compound	symmetry	system	functional	result
zincblende Si0.5Ge0.5 (110) surface	-	5.9 Å thick hydrogen-passivated film	DFT-r2SCAN	distance between the slab's top and bottom atomic planes, not counting H 3.868 Å; minimum interatomic distance excluding H atoms 2.384 Å
rocksalt lanthanum monotelluride (110) surface	Fm-3m	11.3 Å slab	DFT-PBEsol	electron work function 2.9 eV
AlCo	P4/mmm	-	PET-OMat-S (machine-learned potential)	volume 12 Å^3/atom
Sb2STe2	R3m	neutral Te vacancy (3-fold site), 35-atom cell	PBEsol0	theoretical largest spacing between adjacent energy levels near the Fermi level 0.728 eV; theoretical energy gap between occupied and unoccupied states 0.728 eV